Calculated properties

At the r2SCAN+D3(BJ) level, monoclinic hafnium zirconium nitride HfZr5N6 (C2/m, #12) shows a density of states within about 0.4 eV of the Fermi level of 0.306 states/eV per atom. According to GGA-PBEsol, a Nb atom occupying a Ti lattice site (Nb_Ti) in monoclinic Ti-Au compound TiAu4 (C2/m, #12) (1 out of 6) (remark: doubtful) has a density of states within about 0.4 eV of the Fermi level of 0.570 states/eV per atom. At the r²SCAN level, a Cd atom occupying an In lattice site (Cd_In) in rhombohedral copper indium selenide (R3m, #160) (1 out of 7) shows a density of states within about 0.4 eV of the Fermi level of 0.136 states/eV per atom. At the AM05 level, a neutral Si-on-C antisite defect (Si_C) (site 2 of 3) in trigonal C3 Ge2 Si5 (P3m1, #156) (periodic cell with 30 atoms) shows a density of states within about 0.4 eV of the Fermi level of 0.231 states/eV per atom. At the GGA-PBE level, trigonal vanadium niobium carbide V2NbC3 (P-3m1, #164) shows a density of states within about 0.4 eV of the Fermi level of 0.528 states/eV per atom. At the PBEsol+D3(BJ) level, neutral interstitial Al (Al_i) in hexagonal Sr-Ga-Al compound SrGaAl (P-6m2, #187) (periodic cell with 24 atoms) shows a density of states within about 0.4 eV of the Fermi level of 0.488 states/eV per atom. According to GGA-PBE, cubic zirconium tantalum carbide Zr3TaC4 (Pm-3m, #221) has a density of states within about 0.4 eV of the Fermi level of 0.220 states/eV per atom and a highest zone-centre vibration of the computed cell of 556.9 cm⁻¹. At the r²SCAN level, a neutral Zr monovacancy (V_Zr) in rock-salt zirconium(IV) carbide (periodic cell with 54 atoms) shows a density of states within about 0.4 eV of the Fermi level of 0.220 states/eV per atom. According to revPBE, Ta2WPtSiGe3 (Pm) has a density of states within about 0.4 eV of the Fermi level of 0.607 states/eV per atom. At the WC level, C14 TaCo2 (P63/mmc, #194) shows a density of states within about 0.4 eV of the Fermi level of 1.391 states/eV per atom. At the GGA-PBEsol level, monoclinic hafnium tantalum carbide Hf3Ta5C5 (Cm, #8) shows a density of states within about 0.4 eV of the Fermi level of 0.399 states/eV per atom and an energy of mixing from Hf8C5 and Ta8C5 in the R-3m structure of -21.34 meV/atom. At the LAK level, TaW3Ge4Si4 (Cm) shows a density of states within about 0.4 eV of the Fermi level of 0.209 states/eV per atom.